Computed values

According to r²SCAN+rVV10, the etch step (*Ge)2(*GeH)GeH + HF(g) → (*Ge)2GeHF + *GeH2 (HF breaking the Ge-Ge dimer bond) on (100) germanium with a 2×1 dimer reconstruction and every dimer atom singly H-terminated (1.28 nm² surface cell) (remark: not checked against measurements) has a pre-reaction adsorption energy (negative = favorable) of -0.24 eV. At the PBEsol on rescaled r²SCAN geometries level, a free-standing 1.54 nm diameter [110] nanowire of Nb [Im-3m] (48 atoms per repeat, 300 K, current along the wire) (remark: not checked against measurements; functionals differ widely on its moments; its moments gain little, and may vanish with more k-points) shows a G_ball of 13.6 G₀, an area-normalized ballistic conductance of 0.576 ×10¹⁵ S/m², a specific ballistic conductance (G/A) divided by its bulk value of 0.301 and a conductivity normalised by its bulk value at the same constant τ of 0.104. At the r²SCAN on r²SCAN+rVV10 geometries level, a Br atom (bonded to Ta; Br-Ta 2.40 Å) of intact adsorbed TaBr5 on hydroxylated α-cristobalite SiO₂(101) (single silanols, 4.9 OH/nm²) (adsorbed at an areal density of 0.61/nm²) shows a Br Bader charge (ground state) of -0.40 e, a Q_Bader of Br (final state, incl. core-hole charge) of 0.17 e and a ΔN_Bader of the adsorbate (core-hole state minus ground state, overestimates charge transfer) of 0.10. At the DFT-PBEsol level, diffusion of the pair of substitutional Ge and a vacancy on Al sites in bulk CsCl-type IrAl (remark: not checked against measurements) shows an Em of 2.55 eV. According to transition-state theory on r²SCAN+rVV10, an isolated Al atom adsorbed at the B-type ledge of Ir(111) (triangular microfacet geometry) (remark: this method missed its lab check on barriers; the program warned about an electronic state) has a k_hop,down per path (T = 25 °C) of 3.4e+07 s⁻¹, a k_hop,down per path (T = 100 °C) of 3.5e+08 s⁻¹, a k_hop,down per path (T = 250 °C) of 5e+09 s⁻¹ and a k_hop,down per path (T = 400 °C) of 2.2e+10 s⁻¹. According to DFT-HSE06, a C-for-O substitution next to a Sr-for-Hf substitution in ordered Hf₀.₅Zr₀.₅O₂ [Pc, monoclinic] (polar orthorhombic phase, Hf and Zr in alternate (001) planes, charge -1, spin 1/2, on the O site with 2 Hf and 1 Zr at a mean 2.11 Å, about C1 symmetry, nucleus: C with 1 O at 1.45 Å, 1 Zr at 2.17 Å, 2 Hf at 2.17 to 2.86 Å and 1 Sr at 2.61 Å, part of the defect and with the most spin) has a smallest-magnitude principal component of the carbon-13 HFC tensor of -1.25 MHz, a middle principal component of the carbon-13 HFC tensor (ordered by magnitude) of 5.74 MHz, a principal ¹³C hyperfine coupling constant of largest magnitude of 195 MHz and a core contribution to A_iso(¹³C) of -73.8 MHz. According to r²SCAN+rVV10//rev-vdW-DF2, atomic F adsorbed on Ru/Si-terminated CsCl-type RuSi(110) precovered with 10.3 F per nm² (0.97 nm² cell) (remark: the same calculation in rev-vdW-DF2 missed its lab check on clean surfaces; the surface itself rearranges; the layer rearranges into a lower form than its reference; an adsorbed state may be short-lived; the search may have missed a lower arrangement of the layer; may include a further rebuilding of the surface; the layer is metastable) has an adsorbate binding energy (negative = attractive) of -4.09 eV and a change in adsorbate binding energy from the clean surface (positive = weakened, negative = strengthened) of 0.42 eV. According to optB88-vdW//rev-vdW-DF2, the elementary step CH₃OH* → CH₂OH* + H* on CO-covered Ru(0001) with 5.9 preadsorbed CO per nm² (surface cell area 1.02 nm²) (remark: the same calculation in rev-vdW-DF2 missed its lab check on clean surfaces' barriers; any barrier to entering the layer is left out) has a saddle-point energy with respect to the gaseous reactant of -0.16 eV. According to binary-encounter-Bethe (BEB) theory on Hartree-Fock orbitals with an ωB97M-V threshold, gaseous MoI3 (name: molybdenum triiodide) (remark: not checked against measurements; its ionization threshold is unsure) has a total ionization cross section at an incident electron energy of 10 eV of 0.367 Å² and a total ionization cross section at an incident electron energy of 12 eV of 1.87 Å². At the DD-PBE0 on HSE06 geometries level, a Zn-for-Y substitution in C-type Y₂O₃ (charge +2, spin 3/2, on the Y site with 6 O at a mean 2.28 Å, about C3 symmetry, nucleus: Y with 6 O at 2.21 to 2.36 Å, 2.31 Å from the atom with the most spin, mean of 3 alike) (remark: a lower, rearranged state exists; the ground state is unsure; the isotropic part lacks core polarization) shows a ⁸⁹Y isotropic hyperfine coupling constant of 2.33 MHz and an Y-89 axial HFCC b (A∥ = a_iso + 2b) of -0.05 MHz. According to RPBE//rev-vdW-DF2, the reaction Ni(tmeda)Cl* + AlH(CH3)2Cl* → NiH(tmeda)Cl* + Al(CH3)2Cl* on Al-terminated NiAl(100) (tmeda: tetramethylethylenediamine) (remark: this method puts whole depositions too far uphill; a bond is so stretched that an adsorbate may be little more than its pieces) has a reaction energy at infinite separation of the adsorbed species of -0.21 eV. According to DFT-r2SCAN, F on O's site in amorphous In-Zn oxide (In:Zn = 5:1) (at an O site originally bonded to Zn at 2.07 Å, In at 2.16 Å, In at 2.19 Å, In at 2.33 Å) (remark: a learned potential made the glass; not checked against measurements; one site in one model; one of its charges may have a lower form; includes a lasting rearrangement of the glass; in a larger cell the conduction band may take its electrons) has an E_CBM - E(+/-) of -1.37 eV.